First-principles data

[PBEsol] Fe2P-type dicobalt phosphide, nickel dopant on a cobalt site (Ni_Co) (4-fold site), sublattice concentration 1/18: length of lattice vector a = 5.674 Å, unit-cell parameter c = 3.344 Å, average distance from the dopant site to its 4 nearest neighbors = 2.215 Å, change in average atomic volume = 0.155 %
[r2SCAN] Y6SbP2Se3 [No. 2], bromine dopant on a phosphorus site (Br_P), sublattice concentration 1/6: length of lattice vector a = 4.112 Å, lattice parameter b = 8.269 Å, unit-cell parameter c = 9.240 Å, average distance from the dopant site to its 6 nearest neighbors = 3.076 Å, change in average atomic volume = 0.719 %
[r2SCAN] Hf2PdSi2 [P4/mbm]: length of lattice vector a = 6.400 Å, unit-cell parameter c = 3.997 Å
[r2SCAN] ScAgSe2 [P-421m], S substituting for Se, 1 in 16: length of lattice vector a = 6.574 Å, unit-cell parameter c = 4.029 Å, average distance from the dopant site to its 5 nearest neighbors = 2.624 Å, change in average atomic volume = -0.735 %